OSG network (SiCOH) of composition Si32C16O48H32 whose bridging units are 25% CH2, reaction Si-O + HBr → Si-Br + H-O of one molecule with one Si-O bond, at one 1.62 Å bond picked as typical, with the attacked Si bonded to 4 O, and the leaving O to 2 Si at an angle of 136° to the bond, at the transition state; r²SCAN+rVV10 (remark: the glass is a bond-switching model; the attacked bond doesn't fully break); imaginary wavenumber with the rest of the glass held still: 50 cm-1; distance from the attacked Si to the leaving O: 1.81 Å; distance from the attacked Si to the molecule's Br: 2.71 Å; distance from the molecule's Br to the transferred H: 2.44 Å; distance from the leaving O to the transferred H: 0.98 Å
gas-phase cleavage of CoO(OH)⁺ into CoO and OH with charge retention on OH; ωB97M-V//ωB97X-D3(BJ) (remark: not checked against measurements; a ground state's spin is unsure; spin-contaminated); dissociation energy at 0 K: 6.34 eV
bare Ru(0001), reaction HfCp(NMe2)3 → Hf(C5H5)(NMe2)2* + NMe2* (HfCp(NMe2)3 = (cyclopentadienyl)tris(dimethylamido)hafnium) at a full inhibitor layer of pivalic acid (bound by tBuCOOH → C5H9O2* + ½ H2; 3.8 per nm²), 1.57 nm² cell; optB88-vdW//r²SCAN+rVV10 (remark: not checked against measurements; from a constrained structure, not a true saddle; the inhibitors move aside, over an unknown barrier); transition-state energy (relative to the separated reactants): 4.23 eV; activation barrier (from the adsorbed state): 5.06 eV; shift of the transition-state energy by the inhibitor (inhibited less uninhibited surface, each at its best site): 5.94 eV
α-cristobalite SiO2(101) with 4.9 Q³ silanols/nm², O atom (in C2H7O2Si; bonded to H and O; accepting an H bond from O, donating an H bond to O) of the adsorbed product of the step O-SiMe2(NMe2)* + H2O2 → O-SiMe2(OOH)* + HNMe2 (earlier: SiMe2(NMe2)2 binds at O-H and loses NMe2 as HNMe2), coverage 0.61 per nm²; HSE06 ΔSCF on r²SCAN+rVV10 geometries (remark: its lab check passed, but had no case like this; the product may have lower forms; less sure, as electrons probably drifted into a level that the hole pulls down); core-level O 1s binding energy (from the vacuum level of the adsorbate-free surface, calibrated to one measured line): 539.38 eV; core-level O 1s binding-energy shift (relative to the substrate's own line): 1.43 eV
a-Si3N4 with 4.3 NH2/nm² and 4.3 NH/nm², reaction ZrCl4 → ZrCl3* + Cl*, 1.16 nm² cell, gas at 10 Pa; transition-state theory on ωB97M-V//r²SCAN+rVV10 (remark: r2SCAN+rVV10 missed its lab check on sticking probabilities; its edge-sharing tetrahedra may be unusually reactive; one patch of a glass that a learned potential made; other bonds change too; the product can fall back, so it assumes a further step that takes 1 s; the slab has a lower form; with estimated vibrations); log10 of the net rate per site in s⁻¹, ignoring competing reactions (150 °C): -4.0; log10 of the net rate per site in s⁻¹, ignoring competing reactions (250 °C): -2.0; log10 of the net rate per site in s⁻¹, ignoring competing reactions (350 °C): -1.7; log10 of the net rate per site in s⁻¹, ignoring competing reactions (450 °C): -1.6
gas-phase conversion of In(CH3)3 to In(CH3)2Cl via protonolysis by HCl with release of CH4; transition-state theory with Eckart tunneling on ωB97M-V//ωB97X-D3(BJ) (remark: this method missed its lab check on rates); log10 of the reaction probability per collision (100 °C, high-pressure limit): -6.0; log10 of the reaction probability per collision (200 °C, high-pressure limit): -5.6; log10 of the reaction probability per collision (300 °C, high-pressure limit): -5.4; log10 of the reaction probability per collision (400 °C, high-pressure limit): -5.2
gas-phase reaction ZrF4(NCMe) → ZrF4 + MeCN, NCMe: acetonitrile; a collision-limit estimate on ωB97M-V//PBE0-D3(BJ) (remark: not checked against measurements); log10 of an upper bound on the high-pressure rate constant in s⁻¹ (200 °C): 8.8; log10 of an upper bound on the high-pressure rate constant in s⁻¹ (300 °C): 10.2; log10 of an upper bound on the high-pressure rate constant in s⁻¹ (400 °C): 11.2
interstitial O in amorphous In-Ga oxide (In:Ga = 1:2), at a site where it rests at charge 0 as a peroxide ion, with O bonded to Ga at 1.95 Å, In at 2.31 Å, In at 2.54 Å, and O bonded to In at 2.19 Å, In at 2.22 Å, In at 2.49 Å; HISS (remark: a learned potential made the glass; not checked against measurements, and a related check on crystals missed; one site in one model); transition level below conduction band (0/-2): 1.84 eV; transition level above valence band (0/-2): 2.04 eV
hexagonal cadmium selenide, point defect Ta_Cd; G0W0 from r²SCAN + r²SCAN+rVV10 relaxation energies (remark: spin-orbit coupling matters here, and is left out; less sure for a partly filled d or f shell; an unsure finite-size correction; not converged with the cell's size; not checked against measurements); transition level above valence band (+3/+2): 0.91 eV
bare Cu(111), reaction [C4H9S]* + Hf(OiPr)4 → OiPr* + [C4H9S]Hf(OiPr)3* (Hf(OiPr)4 = tetraisopropoxohafnium) at a full inhibitor layer of butanethiol (bound by BuSH → C4H9S* + ½ H2; 6.1 per nm²), 1.48 nm² cell; rev-vdW-DF2//r²SCAN+rVV10 (remark: not checked against measurements; a product has no bond to the surface, and might desorb; a surface atom is drawn up, over an unknown barrier; the separated products may be too high); reaction energy (from the separated reactants to the separated products): 4.24 eV
Ru-for-Cu substitution in amorphous Cu50Zr50, mean over sites; PBEsol on r²SCAN geometries (remark: not checked against measurements; a learned potential made the glass; only 1 site gave a value; sites were chosen for an easy hop of the host's atom); binding energy to a neighbouring Cu vacancy (positive if they attract): 0.19 eV
monoclinic zirconium dioxide, point defect N_O, charge 0, spin 1/2, on the O site with 3 Zr at a mean 2.09 Å, about C1 symmetry, nucleus: O with 4 Zr at 2.16 to 2.27 Å, 2.99 Å from the atom with the most spin, mean of 2 alike; HSE06 (remark: this charge is never the stable one); principal ¹⁷O hyperfine value (smallest in size): -2.14 MHz; principal ¹⁷O hyperfine value (middle in size): -2.19 MHz; principal ¹⁷O hyperfine value (largest in size): -8.93 MHz; core-polarization part of the isotropic ¹⁷O hyperfine coupling: 1.60 MHz
ring ligand detachment from adsorbed Sc(cyclo[CCHCHCHCH]) to form Sc* and cyclo[CCHCHCHCH]* on the mixed Al–Sc termination of Al3Sc(111); rev-vdW-DF2 (remark: this method missed its lab check; the saddle has no imaginary mode on a rigid slab; the program warned about an electronic state; a much lower path may exist; DFT didn't follow the whole path); activation barrier from the adsorbed reactant: 1.77 eV
rs-Al0.75Sc0.25N with 16.7 cation% Gd, stress-free, one quasi-random Al28Sc12Gd8N48 cell; r²SCAN+rVV10 (remark: this method missed its lab check); energy relative to the wurtzite phase: 192.2 meV per formula unit
TiO2 (anatase, 8 f.u.) with Ti partially replaced by 1 Al and 1 Ta, lowest arrangement found, stress-free, space group P-42m; r²SCAN+rVV10 (remark: not checked against measurements); effective coordination number of Al: 6; largest displacement of Al from its ideal site: 0.00 Å; mean bond length of Ta: 1.972 Å; shortest bond of Ta: 1.960 Å; effective coordination number of Ta: 6; largest displacement of Ta from its ideal site: 0.00 Å
molybdenum [Im-3m], free-standing 2.9 nm thick (110) film, 13 atomic layers, with 7.1 H atoms/nm² adsorbed in an ordered layer on the top face, 300 K, current along [1-1-1], by projection on atomic spheres; r2SCAN; share of the ballistic conductance (on the adsorbed H): 0.1 %; share of the ballistic conductance (layer 1 from the top): 11.4 %; share of the ballistic conductance (layer 2 from the top): 6.3 %; share of the ballistic conductance (layer 3 from the top): 7.0 %; share of the ballistic conductance (layer 4 from the top): 7.0 %; share of the ballistic conductance (layer 5 from the top): 7.0 %